According to r2SCAN, orthorhombic TaO(AsO4) (#62) has a net moment of 0.0 μB/atom.
At the r2SCAN+U level, rhombohedral Ga2Mo3O12 (01-12) (#167) (on: cation) shows an adsorption energy of H2O on a metal or metalloid ion of -1.11 eV, an adsorption energy of NH3 on a metal or metalloid ion of -1.47 eV and an adsorption energy of H2O on a metal or metalloid ion less that of NH3 of 0.36 eV.
According to r2SCAN+rVV10, monoclinic HgSCl (#12) has an energy of formation of -0.4 eV/atom.
According to r2SCAN, trigonal TiNbTc (#156) has a density of 8.22 g/cm³, an energy above competing phases of 85 meV/atom, a cohesive energy of 6.08 eV/atom and a states at Fermi level of 0.99 per eV per atom.